Computed values

| Compound | Symmetry | Case | Theory | Result | experiment |
|---|---|---|---|---|---|
| InAlSb₂ | P4̄m2, tetragonal | -0.75% biaxial strain parallel to (001) | LDA | V/N 31 Å^3/atom | - |
| HfZrSe₄ | - | 2D sheet | r2SCAN | ionization potential 6.0 eV | - |
| Sr₂RuGeO₆ | I4/m, tetragonal | in the Sr₂RuSnO₆ lattice | r2SCAN | computed band gap Eg 0.2 eV | - |
| rocksalt NbC | - | - | LDA | theoretical density 8.018 g/cm^3; mean nearest-neighbour distance 2.215 Å; cell parameter a 4.430 Å; mean bond length between the Nb site and its 6 nearest neighbours 2.215 Å | density = 7.788 g/cm³, a = 4.47 Å (face centered cubic) |